Calculations on the interfacial O interstitial in the coincidence cell of tetragonal MoSi2(110) on N-terminated WC-type TaN(0001) (solute coverage 1 atom per 0.71 nm², 4:9 coincidence cell, 0.1° rotation, TaN strained 2.8% and 2.5%) with r2SCAN (remark: not checked against measurements; an idealized interface, with no sites tried inside the TaN; the fracture surfaces are metastable; the host has moments that may be an artifact) yield an E_seg^FS, interstitial solute from bulk MoSi2 to the TaN fracture surface (negative = bound) of -5.21 eV.

With r2SCAN, we obtain for interstitial H at the coincidence interface of tetragonal MoSi2(110) with N-terminated TiN(111) (solute coverage 1 atom per 0.71 nm², 4:9 coincidence cell, 0.1° rotation, TiN strained 0.9% and 0.6%) (remark: not checked against measurements; an idealized interface, with no sites tried inside the TiN; the fracture surfaces are metastable) an E_seg^FS, interstitial solute from bulk MoSi2 to the TiN fracture surface (negative = bound) of -2.59 eV.

With r2SCAN, we obtain for interstitial C at the coincidence interface of tetragonal MoSi2(110) with bcc Ta(110) (A = 1.06 nm² per solute, coincidence lattice of 3:7 surface meshes, azimuthal rotation 24.7°, Ta strained by 1.4% and -3.1%) (remark: not checked against measurements; an idealized interface, with no sites tried inside the Ta; the conductor would break within itself first) a free-surface segregation energy from an interstitial site in bulk MoSi2 (negative if bound) (solute on the Ta fracture surface) of -5.94 eV.

Calculations on interstitial F at the metastable form of the coincidence interface of tetragonal MoSi2(110) with O-terminated α-quartz SiO2(0001) (solute coverage 1 atom per 1.59 nm², 9:7 coincidence cell, 19° rotation, SiO2 strained 4.4% and 4%) with r2SCAN (remark: not checked against measurements; an idealized interface, with no sites tried inside the SiO2; the partner has distorted; the clean interface may be only metastable; the host has moments that may be an artifact; the conductor would break within itself first; the fracture surfaces are metastable; the bare oxygen-rich face may have a lower form) yield a surface segregation energy of an interstitial solute from bulk MoSi2 onto the MoSi2 fracture surface (< 0 when bound) of -6.77 eV.

Calculations on interstitial C at the coincidence interface of tetragonal MoSi2(110) with two sheets of graphene (one solute atom per 0.71 nm², matched at 4:13 surface cells, rotated by 13.9°, graphene strained by 2.1% and 1.8%) with r²SCAN+rVV10 (remark: not checked against measurements; an idealized interface, with no sites tried inside the graphene; may not be fully relaxed) yield a free-surface segregation energy from an interstitial site in bulk MoSi2 (negative if bound) (solute on the graphene fracture surface) of 1.80 eV.

With r2SCAN, we obtain for the interfacial fluorine interstitial in coincidence-matched tetragonal MoSi2(110)/3C-SiC(111) with the SiC slab terminated by Si (solute coverage 1 atom per 0.71 nm², 4:9 coincidence cell, 0.1° rotation, SiC strained -2% and -2.3%) (remark: not checked against measurements; an idealized interface, with no sites tried inside the SiC) a surface segregation energy of an interstitial solute from bulk MoSi2 onto the MoSi2 fracture surface (< 0 when bound) of -6.31 eV.